{"formula": "NH2/NH-terminated amorphous Si3N4 (4.3 NH2/nm², 4.3 NH/nm²)", "case": "Mo(C6H6)2 adsorbed on a full inhibitor layer of acetic acid (bound by AcOH + NH2* → C2H3O2* + NH3; 4.3 per nm²), supercell area of 1.16 nm²", "xc": "transition-state theory on optB88-vdW//r2SCAN+rVV10", "remark": "not checked against measurements; a structure isn't fully relaxed; one patch of a glass that a learned potential made; the slab has a lower form; with estimated vibrations", "Arrhenius parameter Ea of molecular desorption at 250 °C [eV]": 0.82, "log10 k_des (k_des in s⁻¹) for desorption of the intact molecule at 150 °C": 6.6, "log10 k_des (k_des in s⁻¹) for desorption of the intact molecule at 250 °C": 8.5, "log10 k_des (k_des in s⁻¹) for desorption of the intact molecule at 350 °C": 9.8}
{"formula": "wurtzite CoO(0001) with 5.7 bridging OH per nm² (a model of cobalt's native oxide)", "case": "tricarbonyl(trimethylenemethane)ruthenium adsorbed on a full inhibitor layer of acetic acid (bound by AcOH + OH* → C2H3O2* + H2O; 5.7 per nm²), less one molecule per cell,, 1.40 nm² cell", "xc": "transition-state theory on r2SCAN+rVV10", "remark": "not checked against measurements; with estimated vibrations", "Arrhenius parameter Ea of molecular desorption at 250 °C [eV]": 0.61, "lg(A/s⁻¹) for desorption of the undissociated molecule, T = 250 °C": 17.6, "log10 k_des (k_des in s⁻¹) for desorption of the intact molecule at 150 °C": 10.3, "log10 k_des (k_des in s⁻¹) for desorption of the intact molecule at 250 °C": 11.7, "log10 k_des (k_des in s⁻¹) for desorption of the intact molecule at 350 °C": 12.6}
{"formula": "GaN(0001), with OH on three in four of the top Ga atoms and H2O on the rest", "case": "(dimethylamino)trimethylsilane adsorbed, 1.05 nm² cell", "xc": "transition-state theory on r2SCAN+rVV10", "remark": "not checked against measurements; the polar slab has an unscreened field; the slab has a lower form", "Arrhenius parameter Ea of molecular desorption at 250 °C [eV]": 0.57, "lg(A/s⁻¹) for desorption of the undissociated molecule, T = 250 °C": 17.9, "log10 k_des (k_des in s⁻¹) for desorption of the intact molecule at 150 °C": 11.1, "log10 k_des (k_des in s⁻¹) for desorption of the intact molecule at 250 °C": 12.4}
{"formula": "a-SiO2 with a surface OH coverage of 4.1 per nm²", "case": "butylamine adsorbed, supercell area of 1.45 nm²", "xc": "transition-state theory on rev-vdW-DF2//r2SCAN+rVV10", "remark": "not checked against measurements; one patch of a glass that a learned potential made; the slab has a lower form", "Arrhenius parameter Ea of molecular desorption at 250 °C [eV]": 1.23, "log10 k_des (k_des in s⁻¹) for desorption of the intact molecule at 150 °C": 3.6, "log10 k_des (k_des in s⁻¹) for desorption of the intact molecule at 250 °C": 6.5, "log10 k_des (k_des in s⁻¹) for desorption of the intact molecule at 350 °C": 8.3, "log10 k_des (k_des in s⁻¹) for desorption of the intact molecule at 450 °C": 9.7}
{"formula": "bare Cu(111)", "case": "hexanethiol adsorbed, 0.88 nm² cell", "xc": "transition-state theory on optB88-vdW//r2SCAN+rVV10", "remark": "not checked against measurements; crowded by its periodic images", "Arrhenius parameter Ea of molecular desorption at 250 °C [eV]": 1.16, "log10 k_des (k_des in s⁻¹) for desorption of the intact molecule at 150 °C": 4.3, "log10 k_des (k_des in s⁻¹) for desorption of the intact molecule at 250 °C": 6.9, "log10 k_des (k_des in s⁻¹) for desorption of the intact molecule at 350 °C": 8.7, "log10 k_des (k_des in s⁻¹) for desorption of the intact molecule at 450 °C": 10.0}
{"formula": "bare C54-TiSi2(001)", "case": "butanethiol adsorbed, 1.57 nm² cell", "xc": "transition-state theory on r2SCAN+rVV10", "remark": "not checked against measurements; the slab has a lower form", "Arrhenius parameter Ea of molecular desorption at 250 °C [eV]": 1.35, "lg(A/s⁻¹) for desorption of the undissociated molecule, T = 250 °C": 17.9, "log10 k_des (k_des in s⁻¹) for desorption of the intact molecule at 150 °C": 1.8, "log10 k_des (k_des in s⁻¹) for desorption of the intact molecule at 250 °C": 4.9, "log10 k_des (k_des in s⁻¹) for desorption of the intact molecule at 350 °C": 7.0, "log10 k_des (k_des in s⁻¹) for desorption of the intact molecule at 450 °C": 8.5}
{"formula": "clean ruthenium (0001) surface", "case": "(cyclopentadienyl)tris(dimethylamido)hafnium adsorbed on a full inhibitor layer of thiophene (bound by thiophene → C4H4S*; 2.5 per nm²), supercell area of 1.57 nm²", "xc": "transition-state theory on rev-vdW-DF2//r2SCAN+rVV10", "remark": "not checked against measurements; with estimated vibrations", "Arrhenius parameter Ea of molecular desorption at 250 °C [eV]": 0.72, "log10 k_des (k_des in s⁻¹) for desorption of the intact molecule at 150 °C": 10.5, "log10 k_des (k_des in s⁻¹) for desorption of the intact molecule at 250 °C": 12.1}
{"formula": "hydroxylated (-111) surface of monoclinic ZrO2, with 4.5 bridging OH groups per nm²", "case": "HfCl4 adsorbed on a full inhibitor layer of butanal (bound by butanal + H* → C4H9O*; 3.0 per nm²), supercell area of 1.33 nm²", "xc": "transition-state theory on ωB97M-V//r2SCAN+rVV10", "remark": "not checked against measurements; with estimated vibrations", "Arrhenius parameter Ea of molecular desorption at 250 °C [eV]": 1.81, "log10 k_des (k_des in s⁻¹) for desorption of the intact molecule at 150 °C": -3.3, "log10 k_des (k_des in s⁻¹) for desorption of the intact molecule at 250 °C": 0.9, "log10 k_des (k_des in s⁻¹) for desorption of the intact molecule at 350 °C": 3.7}
{"formula": "clean molybdenum (110) surface", "case": "MoO2Cl2 adsorbed on a full inhibitor layer of phenol (bound by phenol → C6H5O* + ½ H2; 2.6 per nm²), supercell area of 1.54 nm²", "xc": "transition-state theory on r2SCAN+rVV10", "remark": "not checked against measurements; with estimated vibrations", "Arrhenius parameter Ea of molecular desorption at 400 °C [eV]": 0.97, "lg(A/s⁻¹) for desorption of the undissociated molecule, T = 400 °C": 18.2, "log10 k_des (k_des in s⁻¹) for desorption of the intact molecule at 250 °C": 8.8, "log10 k_des (k_des in s⁻¹) for desorption of the intact molecule at 400 °C": 10.9, "log10 k_des (k_des in s⁻¹) for desorption of the intact molecule at 550 °C": 12.2}
{"formula": "Cu2O(100) with 5.6 bridging OH per nm² (a model of copper's native oxide)", "case": "3-hexyne adsorbed, 1.43 nm² cell", "xc": "transition-state theory on optB88-vdW//r2SCAN+rVV10", "remark": "not checked against measurements", "Arrhenius parameter Ea of molecular desorption at 250 °C [eV]": 0.72, "log10 k_des (k_des in s⁻¹) for desorption of the intact molecule at 150 °C": 8.3, "log10 k_des (k_des in s⁻¹) for desorption of the intact molecule at 250 °C": 9.9, "log10 k_des (k_des in s⁻¹) for desorption of the intact molecule at 350 °C": 11.0, "log10 k_des (k_des in s⁻¹) for desorption of the intact molecule at 450 °C": 11.8}
{"formula": "amorphous Ta2O5 with 4.7 OH per nm²", "case": "H2 adsorbed on a full inhibitor layer of butylphosphonic acid (bound by BuPO3H2 + OH* → PC4H10O3* + H2O; 4.7 per nm²), 1.27 nm² cell", "xc": "transition-state theory on HSE06-D3(BJ)//r2SCAN+rVV10", "remark": "r2SCAN+rVV10 missed its lab check on layers' densities and losses; one patch of a glass that a learned potential made; the reference surface relaxed to a lower form; the slab has a lower form", "Arrhenius parameter Ea of molecular desorption at 250 °C [eV]": 0.07, "log10 k_des (k_des in s⁻¹) for desorption of the intact molecule at 150 °C": 12.5, "log10 k_des (k_des in s⁻¹) for desorption of the intact molecule at 250 °C": 12.7, "log10 k_des (k_des in s⁻¹) for desorption of the intact molecule at 350 °C": 12.8, "log10 k_des (k_des in s⁻¹) for desorption of the intact molecule at 450 °C": 12.9}
{"formula": "clean tungsten (110) surface", "case": "ZrCl4 adsorbed on a full inhibitor layer of aniline (bound by aniline → C6H6N* + ½ H2; 2.0 per nm²), less one molecule per cell,, supercell area of 1.48 nm²", "xc": "transition-state theory on r2SCAN+rVV10", "remark": "not checked against measurements; with estimated vibrations", "Arrhenius parameter Ea of molecular desorption at 250 °C [eV]": 3.73, "lg(A/s⁻¹) for desorption of the undissociated molecule, T = 250 °C": 17.7, "log10 k_des (k_des in s⁻¹) for desorption of the intact molecule at 150 °C": -26.8, "log10 k_des (k_des in s⁻¹) for desorption of the intact molecule at 250 °C": -18.2, "log10 k_des (k_des in s⁻¹) for desorption of the intact molecule at 350 °C": -12.5}
{"formula": "a-Al2O3 with a surface OH coverage of 7.2 per nm²", "case": "Mo(C6H6)2 adsorbed, supercell area of 1.11 nm²", "xc": "transition-state theory on HSE06-D3(BJ)//r2SCAN+rVV10", "remark": "not checked against measurements; a structure isn't fully relaxed; one patch of a glass that a learned potential made; the slab has a lower form", "Arrhenius parameter Ea of molecular desorption at 250 °C [eV]": 0.91, "log10 k_des (k_des in s⁻¹) for desorption of the intact molecule at 150 °C": 5.6, "log10 k_des (k_des in s⁻¹) for desorption of the intact molecule at 250 °C": 7.7, "log10 k_des (k_des in s⁻¹) for desorption of the intact molecule at 350 °C": 9.1, "log10 k_des (k_des in s⁻¹) for desorption of the intact molecule at 450 °C": 10.1}
{"formula": "clean TiN (100) facet", "case": "MoO2Cl2 adsorbed on a full inhibitor layer of hexanethiol (bound by HexSH → C6H13S* + ½ H2; 5.6 per nm²), less one molecule per cell,, supercell area of 1.78 nm²", "xc": "transition-state theory on r2SCAN+rVV10", "remark": "not checked against measurements; with estimated vibrations", "Arrhenius parameter Ea of molecular desorption at 400 °C [eV]": 3.30, "lg(A/s⁻¹) for desorption of the undissociated molecule, T = 400 °C": 19.1, "log10 k_des (k_des in s⁻¹) for desorption of the intact molecule at 250 °C": -12.7, "log10 k_des (k_des in s⁻¹) for desorption of the intact molecule at 400 °C": -5.6, "log10 k_des (k_des in s⁻¹) for desorption of the intact molecule at 550 °C": -1.1}
{"formula": "a-HfO2 with a surface OH coverage of 6.7 per nm²", "case": "hexamethyldisilazane adsorbed, supercell area of 1.19 nm²", "xc": "transition-state theory on r2SCAN+rVV10", "remark": "not checked against measurements; one patch of a glass that a learned potential made", "Arrhenius parameter Ea of molecular desorption at 250 °C [eV]": 1.01, "lg(A/s⁻¹) for desorption of the undissociated molecule, T = 250 °C": 19.0, "log10 k_des (k_des in s⁻¹) for desorption of the intact molecule at 150 °C": 7.0, "log10 k_des (k_des in s⁻¹) for desorption of the intact molecule at 250 °C": 9.3, "log10 k_des (k_des in s⁻¹) for desorption of the intact molecule at 350 °C": 10.8, "log10 k_des (k_des in s⁻¹) for desorption of the intact molecule at 450 °C": 11.9}
{"formula": "amorphous TiO2 with 4.1 OH per nm²", "case": "HfCl4 adsorbed on a full inhibitor layer of acetic acid (bound by AcOH + OH* → C2H3O2* + H2O; 4.1 per nm²), 1.46 nm² cell", "xc": "transition-state theory on ωB97M-V//r2SCAN+rVV10", "remark": "not checked against measurements; one patch of a glass that a learned potential made; with estimated vibrations", "Arrhenius parameter Ea of molecular desorption at 250 °C [eV]": 1.26}
{"formula": "clean cobalt (0001) surface", "case": "bis(cyclopentadienyl)cobalt adsorbed on a full inhibitor layer of acetylacetone (enol) (bound by Hacac → C5H7O2* + ½ H2; 2.7 per nm²), less one molecule per cell,, supercell area of 1.47 nm²", "xc": "transition-state theory on r2SCAN+rVV10", "remark": "not checked against measurements; with estimated vibrations", "Arrhenius parameter Ea of molecular desorption at 250 °C [eV]": 1.04, "lg(A/s⁻¹) for desorption of the undissociated molecule, T = 250 °C": 18.4, "log10 k_des (k_des in s⁻¹) for desorption of the intact molecule at 150 °C": 5.9, "log10 k_des (k_des in s⁻¹) for desorption of the intact molecule at 250 °C": 8.3, "log10 k_des (k_des in s⁻¹) for desorption of the intact molecule at 350 °C": 9.9}
{"formula": "Ru(0001) surface covered by disordered RuO2 with 3.8 OH/nm² (Ru native-oxide model)", "case": "tricarbonyl(trimethylenemethane)ruthenium adsorbed on a full inhibitor layer of (dimethylamino)trimethylsilane (bound by SiMe3(NMe2) + H* → SiC3H9* + C2H7N; 2.5 per nm²), less one molecule per cell,, supercell area of 1.57 nm²", "xc": "transition-state theory on optB88-vdW//r2SCAN+rVV10", "remark": "not checked against measurements; its electronic state is in doubt; one patch of a glass that a learned potential made; with estimated vibrations", "Arrhenius parameter Ea of molecular desorption at 250 °C [eV]": 0.63, "log10 k_des (k_des in s⁻¹) for desorption of the intact molecule at 150 °C": 10.7, "log10 k_des (k_des in s⁻¹) for desorption of the intact molecule at 250 °C": 12.1, "log10 k_des (k_des in s⁻¹) for desorption of the intact molecule at 350 °C": 13.1}
{"formula": "amorphous WO3 with 4.1 OH/nm² (model of the native oxide on W)", "case": "HfCl4 adsorbed on a full inhibitor layer of acetic acid (bound by AcOH + OH* → C2H3O2* + H2O; 3.4 per nm²), less one molecule per cell,, supercell area of 1.46 nm²", "xc": "transition-state theory on HSE06-D3(BJ)//r2SCAN+rVV10", "remark": "not checked against measurements; a structure isn't fully relaxed; one patch of a glass that a learned potential made; with estimated vibrations", "Arrhenius parameter Ea of molecular desorption at 250 °C [eV]": 1.43, "log10 k_des (k_des in s⁻¹) for desorption of the intact molecule at 150 °C": 0.0, "log10 k_des (k_des in s⁻¹) for desorption of the intact molecule at 250 °C": 3.3, "log10 k_des (k_des in s⁻¹) for desorption of the intact molecule at 350 °C": 5.5}